First-principles data

isolated slab of 6 cation layers cleaved from bulk rutile SnO2 (P42/mnm) along the (100) plane, peroxo groups on both faces, from 1 extra O on each per 30 Å², 2×1 cell / r2SCAN+rVV10 (remark: not checked against measurements) / interlayer spacing between cation layers 1 and 2 (numbered from the surface, averaged over both faces): 2.396 Å / interlayer spacing between cation layers 2 and 3 (numbered from the surface, averaged over both faces): 2.377 Å / interlayer spacing between cation layers 3 and 4 (numbered from the surface, averaged over both faces): 2.377 Å
substrate-free Hf0.5Zr0.5O2 film 3 cation layers thick, cut parallel to the (101) plane of the tetragonal P42/nmc crystal, top and bottom each with 4 replacement(s) of one O by 2 F per 45 Å² cell, alternating atomic layers of Hf and Zr, (hkl) in the 3.6 × 3.6 × 5.2 Å setting / r2SCAN+rVV10 (remark: not checked against measurements; it may have no barrier to the lower form; only metastable) / distance between cation planes 1 and 2, counting from the side with the higher vacuum potential: 2.972 Å / distance between cation planes 2 and 3, counting from the side with the higher vacuum potential: 2.970 Å
free-standing HfO2 slab (parent phase: non-polar orthorhombic Pbcn, orientation: (010), cation layers: 6), indices for (a, b, c) = (4.9, 5.7, 5.2) Å, 2 H2O(ads) per 25 Å² on each side / r2SCAN+rVV10 (remark: not checked against measurements; it may have no barrier to the lower form; sensitive to the arrangement of H; only metastable) / distance between cation planes 1 and 2, counting from the side with the higher vacuum potential: 2.890 Å / distance between cation planes 2 and 3, counting from the side with the higher vacuum potential: 2.865 Å / distance between cation planes 3 and 4, counting from the side with the higher vacuum potential: 2.861 Å / distance between cation planes 4 and 5, counting from the side with the higher vacuum potential: 2.865 Å / distance between cation planes 5 and 6, counting from the side with the higher vacuum potential: 2.889 Å
12-cation-layer unsupported (110) slab of anatase TiO2 (space group I41/amd), with 3 adsorbed H2O per face in a 25 Å² surface unit cell / r2SCAN+rVV10 (remark: not checked against measurements; some molecules are loosely bound and turn easily; sensitive to the arrangement of H) / distance between cation planes 1 and 2, counting from the side with the higher vacuum potential: 1.317 Å / distance between cation planes 2 and 3, counting from the side with the higher vacuum potential: 1.349 Å / distance between cation planes 3 and 4, counting from the side with the higher vacuum potential: 1.328 Å / distance between cation planes 4 and 5, counting from the side with the higher vacuum potential: 1.340 Å / distance between cation planes 5 and 6, counting from the side with the higher vacuum potential: 1.327 Å / distance between cation planes 6 and 7, counting from the side with the higher vacuum potential: 1.343 Å
substrate-free ZrO2 film 6 cation layers thick, cut parallel to the (010) plane of the monoclinic P21/c crystal, with 2 adsorbed H2O per face in a 27 Å² surface unit cell / r2SCAN+rVV10 (remark: not checked against measurements) / interlayer spacing between cation layers 1 and 2 (numbered from the surface, averaged over both faces): 2.624 Å / interlayer spacing between cation layers 2 and 3 (numbered from the surface, averaged over both faces): 2.620 Å / interlayer spacing between cation layers 3 and 4 (numbered from the surface, averaged over both faces): 2.618 Å
unsupported (100) thin film of β-phase (C2/m) Ga2O3 with a thickness of 6 cation layers, Miller indices referred to a 12.2 × 3.0 × 5.8 Å cell, 2×1 surface cell, 5 H2O adsorbed per 35 Å² cell on each surface / r2SCAN+rVV10 (remark: not checked against measurements; some molecules are loosely bound and turn easily; sensitive to the arrangement of H) / distance between cation planes 1 and 2, counting from the side with the higher vacuum potential: 2.977 Å / distance between cation planes 2 and 3, counting from the side with the higher vacuum potential: 2.985 Å / distance between cation planes 3 and 4, counting from the side with the higher vacuum potential: 2.969 Å / distance between cation planes 4 and 5, counting from the side with the higher vacuum potential: 2.985 Å / distance between cation planes 5 and 6, counting from the side with the higher vacuum potential: 2.977 Å